| compound | symmetry | system | method | remark | magnetization M [Bohr magnetons per atom] |
|---|---|---|---|---|---|
| Co2PtNiAl4 | Amm2 | - | vdW-DF-C09 | doubtful: it relaxed to a cell whose proportions differ from the given one's by over 8% | 0.0 |
| FePtNi2 | Pmmm | (110) facet, 6.3 Å thick film | LDA | - | 1.2 |
| MgCd2Pr | Fm-3m | - | PBEsol | - | 0.6 |
| Cr2SOBr2 | - | ultrathin sheet | r²SCAN | - | 1.0 |
| Mn3FeTe4 | P-3m1 | (10-10) facet, 10.6 Å thick film | optB88-vdW | - | 1.6 |
| Cr2SbBr2I | Pmm2 | - | LDA | - | 1.1 |
| Na2FeCdAs2 | P-4m2 | (001) facet, 14.4 Å thick film | PBEsol | - | 0.6 |
| beta-NiMn | - | - | PBEsol | - | 2.1 |
| PdNi | P-6m2 | (11-20) facet, 5.3 Å thick film | r²SCAN | - | 0.6 |
| PdNi2 | P-3m1 | - | PBE | - | 0.6 |
| L21 MnRh2Ge | - | (110) facet, 6.4 Å thick film | r²SCAN | - | 1.2 |
| MnZnS2 | - | (110) slab, parent-cubic {100} orientation, thickness of about 7 Å, with replacement of the outermost manganese by tin | r²SCAN | - | 0.4 |
| Ni | - | (110) slab, roughly 7 Å in thickness, outermost Ni sites occupied by Pt | WC | - | 0.5 |
| ilmenite CoTiO3 | - | (0001) facet, 14.0 Å thick film | LDA+U | - | 0.6 |
| KRbNiO2 | Cmcm | - | PBE | - | 0.4 |
| InCrFe2O4Cl4 | - | ultrathin sheet | HSE03 | not the ground state | 1.1 |